Q: What does r²SCAN+SOC give for PbCN2 (space group Pnma)?
A: The carrier concentration n = p in the undoped material at 900 K is 2.4e+15 per cm³.

Q: What does r²SCAN+SOC give for Ag2SiS3 (space group P21/c)?
A: The carrier concentration n = p in the undoped material at 900 K is 1.1e+15 per cm³.

Q: What does r²SCAN+SOC give for Ca3GeO (space group Pnma) (remark: The undoped crystal's own electrons and holes change the coefficient by 10 μV/K or more up to 10¹⁸ per cm³ at 600 K and up to 10¹⁹ at 900 K, and the second set's often at heavier doping and lower temperature too. Those values hang on the gap, and on giving electrons and holes the same relaxation time. r2SCAN usually makes a gap too narrow. HSE06 gives these bands a gap of 0.65 eV)?
A: The carrier concentration n = p in the undoped material at 900 K is 3.2e+18 per cm³.

Q: What does r²SCAN+SOC give for Ge7Si25 (space group P1) (remark: The undoped crystal's own electrons and holes change the coefficient by 10 μV/K or more up to 10¹⁸ per cm³ at 600 K and up to 10¹⁹ at 900 K, and the second set's often at heavier doping and lower temperature too. Those values hang on the gap, and on giving electrons and holes the same relaxation time. r2SCAN usually makes a gap too narrow. HSE06 gives these bands a gap of 1.03 eV)?
A: The carrier concentration n = p in the undoped material at 300 K is 3.6e+13 per cm³.

Q: What does HSE06+SOC give for HfZrS6 (space group Pm)?
A: The carrier concentration n = p in the undoped material at 900 K is 1.2e+15 per cm³.

Q: What does HSE06+SOC give for MgNb2O4 (space group Pbcm)?
A: The carrier concentration n = p in the undoped material at 900 K is 5.4e+14 per cm³.

Task: estimate the HSE06+SOC result for Ca3LaP2N (space group Immm).
Answer: carrier concentration n = p in the undoped material at 900 K 9.5e+15 per cm³

Q: What does HSE06+SOC give for Ti3Pt4Sb4 (space group I-42m)?
A: The carrier concentration n = p in the undoped material at 600 K is 4.8e+14 per cm³.

Task: estimate the r²SCAN+SOC result for Ba2BiInSe5 (space group Cmc21).
Answer: carrier concentration n = p in the undoped material at 600 K 1.9e+14 per cm³

Task: estimate the HSE06+SOC result for full-Heusler Fe2NbAl.
Answer: carrier concentration n = p in the undoped material at 600 K 6.7e+14 per cm³ and carrier concentration n = p in the undoped material at 900 K 5.5e+16 per cm³

Q: What does r²SCAN+SOC give for Fe(C4H4N8)(SCN)2·2H2O (space group P-1) (remark: The undoped crystal's own electrons and holes change the coefficient by 10 μV/K or more up to 10¹⁹ per cm³ at 600 K and up to 10²⁰ at 900 K, and the second set's often at heavier doping and lower temperature too. Those values hang on the gap, and on giving electrons and holes the same relaxation time. r2SCAN usually makes a gap too narrow; The holes are so heavy that they may hop rather than move in bands, which the calculation assumes)?
A: The carrier concentration n = p in the undoped material at 300 K is 1.3e+15 per cm³.

Task: estimate the r²SCAN+SOC result for BiCuP2Se6 (space group R-3) (remark: The undoped crystal's own electrons and holes change the coefficient by 10 μV/K or more up to 10¹⁸ per cm³ at 900 K, and the second set's often at heavier doping and lower temperature too. Those values hang on the gap, and on giving electrons and holes the same relaxation time. r2SCAN usually makes a gap too narrow).
Answer: carrier concentration n = p in the undoped material at 600 K 1.2e+15 per cm³

Task: estimate the r²SCAN+SOC result for AgMnO4 (space group P21/c) (remark: The undoped crystal's own electrons and holes change the coefficient by 10 μV/K or more up to 10¹⁸ per cm³ at 600 K and up to 10²⁰ at 900 K, and the second set's often at heavier doping and lower temperature too. Those values hang on the gap, and on giving electrons and holes the same relaxation time. r2SCAN usually makes a gap too narrow. HSE06 gives these bands a gap of 1.41 eV).
Answer: carrier concentration n = p in the undoped material at 300 K 1.8e+14 per cm³

Task: estimate the HSE06+SOC result for Rh2WO6 (space group P42/mnm).
Answer: carrier concentration n = p in the undoped material at 600 K 1.9e+15 per cm³

Task: estimate the HSE06+SOC result for SrWON2 (space group P1).
Answer: carrier concentration n = p in the undoped material at 600 K 1.8e+14 per cm³

Q: What does HSE06+SOC give for SrLa4ON4 (space group I4/m)?
A: The carrier concentration n = p in the undoped material at 600 K is 4.8e+14 per cm³.

Task: estimate the HSE06+SOC result for Sr4CaTe5 (space group I4/mmm).
Answer: carrier concentration n = p in the undoped material at 900 K 1.3e+14 per cm³

Q: What does HSE06+SOC give for Ca3C3Se (space group P-6m2)?
A: The carrier concentration n = p in the undoped material at 900 K is 1.8e+15 per cm³.

Task: estimate the HSE06+SOC result for AgCuIn2Se4 (space group I-4).
Answer: carrier concentration n = p in the undoped material at 600 K 7.9e+15 per cm³

Q: What does HSE06+SOC give for Mg2HgZn2Se5 (space group I-4m2)?
A: The carrier concentration n = p in the undoped material at 900 K is 3.7e+14 per cm³.

Task: estimate the r²SCAN+SOC result for CaY2S4 (space group Pnma).
Answer: carrier concentration n = p in the undoped material at 900 K 5.1e+14 per cm³

Task: estimate the r²SCAN+SOC result for InTe (space group R3m) (remark: The undoped crystal's own electrons and holes change the coefficient by 10 μV/K or more up to 10¹⁸ per cm³ at 900 K, and the second set's often at heavier doping and lower temperature too. Those values hang on the gap, and on giving electrons and holes the same relaxation time. r2SCAN usually makes a gap too narrow. HSE06 gives these bands a gap of 0.90 eV).
Answer: carrier concentration n = p in the undoped material at 300 K 3.1e+13 per cm³

Task: estimate the HSE06+SOC result for TlPbI3 (space group Cmcm).
Answer: carrier concentration n = p in the undoped material at 900 K 3.4e+14 per cm³

Task: estimate the HSE06+SOC result for Ba2MgAs2 (space group Cmc21).
Answer: carrier concentration n = p in the undoped material at 600 K 5.2e+13 per cm³